Q: What does r²SCAN give for Co₂Sc₂Zn (Immm, no. 71)?
A: The calculated band gap is 0.0 eV.

Q: What does r²SCAN give for HgO₆Se₂Tl₂ (R3̄m, no. 166)?
A: The calculated band gap is 2.5 eV.